Calculated properties

Sr2MgWSe6 (I4/m) | DFT (PBE) | calculated band gap: 0.0 eV